When a sheet of SnCdSSe (+1.6% biaxial strain in its plane) is calculated with HSE06, the calculated lowest direct bandgap is 1.351 eV.